{"formula": "Sc substituting for Al at the coincidence interface of Al3Sc(111) with Ti-terminated TiN(111)", "case": "one antisite atom per 0.87 nm², 1:4 coincidence of surface cells, 0° rotation, TiN strained by -3.4% and -3.4%", "xc": "r2SCAN meta-GGA", "remark": "not checked against measurements; an idealized interface, with no sites tried inside the TiN; the conductor would break within itself first", "free-surface segregation energy in Al3Sc, antisite on the Al3Sc fracture surface, referenced to a bulk substitutional site (negative if bound) [eV]": -0.68}
{"formula": "Cl on the Sc site at the coincidence interface between Al3Sc(111) and N-terminated TaN(0001) in the WC structure", "case": "interfacial solute density of one atom per 0.87 nm², 1:4 surface cells in coincidence at 0°, TaN side strained by -1.6% and -1.6%", "xc": "r2SCAN meta-GGA", "remark": "not checked against measurements; an idealized interface, with no sites tried inside the TaN; the conductor would break within itself first; the fracture surfaces are metastable", "free-surface segregation energy (substitutional, bulk Al3Sc reference, solute on the Al3Sc fracture face, negative = binding) [eV]": -3.27}
{"formula": "S substituting for Sc at the coincidence interface of Al3Sc(111) with Ru(0001)", "case": "one solute atom per 0.87 nm², matched at 3:13 surface cells, rotated by 16.1°, Ru strained by 2.7% and 2.7%", "xc": "r2SCAN meta-GGA", "remark": "not checked against measurements; an idealized interface, with no sites tried inside the Ru; the conductor would break within itself first", "free-surface segregation energy (substitutional, bulk Al3Sc reference, solute on the Al3Sc fracture face, negative = binding) [eV]": -2.14}
{"formula": "substitutional Cl on the Al site at the Al3Sc(111)/Ti(0001) coincidence interface", "case": "one solute per 0.87 nm² of interface, lattice-matched at 1:4 surface cells with a 0° twist, mismatch strain of -1.6% and -1.6% taken up by Ti", "xc": "r2SCAN meta-GGA", "remark": "not checked against measurements; an idealized interface, with no sites tried inside the Ti; the conductor would break within itself first", "free-surface segregation energy (substitutional, bulk Al3Sc reference, solute on the Al3Sc fracture face, negative = binding) [eV]": -3.37}